First-principles data

In3Se2S2 (space group C2/m), (001) surface, 13.3 Å film / r2SCAN+SOC (remark: doubtful: it includes the strain energy of another functional's geometry) / surface energy: 0.3 J/m²
monoclinic Na2TlAs (space group P21/m, #11) / HSE06 / calculated widest gap near the Fermi level: 0.548 eV / calculated gap between filled and empty levels: 0.548 eV
(110) tetragonal TiIrCoAl surface (space group P4mm, #99), 10.6 Å film / HSE06 / work function: 4.6 eV
Ta3GaC2 (space group P63/mmc), neutral C vacancy, 48-atom cell, from the pure elements / r²SCAN / defect formation energy: 2.0 eV
tetragonal ZrCuGe (space group P4/nmm, #129) / GGA-PBEsol / lowest optical phonon at the zone centre (negative if imaginary): 102.6 cm⁻¹
monoclinic ordered GaSe0.75S0.25 (space group Cm, #8), two-dimensional crystal, 1 layer / r2SCAN+D3(BJ) / calculated smallest direct gap: 2.641 eV
Fe2Ir (space group Cmcm) / HSE06 (remark: not the ground state) / density of states within about 0.2 eV of the Fermi level: 0.439 states/eV per atom / spin polarisation near the Fermi level: -42.69 % / largest spin moment on one atom: 3.224 μB
Be2Zn4SeTe5 (space group Cm), Al substituting for Zn (site 4 of 4), 1 in 12 / GGA-PBEsol (remark: doubtful) / substitution energy: 1.2 eV
(100) monoclinic Na2ZnPH surface (space group P21/m, #11), 17.9 Å film / TASK / ionization potential: 1.8 eV
Mg2Ga (space group R32), (10-10) surface, 9.2 Å film / AM05 / work function: 3.0 eV
tetragonal ScPd4As2 (space group P42/mnm, #136), P substituting for As (P(As)), 1 in 8 / r²SCAN / density of states within about 0.4 eV of the Fermi level: 0.540 states/eV per atom
(10-11) rhombohedral Ti2Au2C surface (space group R-3m, #166), 10.5 Å film / r2SCAN+SOC (remark: doubtful: it includes the strain energy of another functional's geometry) / surface energy: 1.6 J/m²